Computed values

| Crystal | Symmetry | Functional | Volume [Å³/atom] |
|---|---|---|---|
| Hg3BeSTe3 | R3m | DFT (r2SCAN) | 29.8 |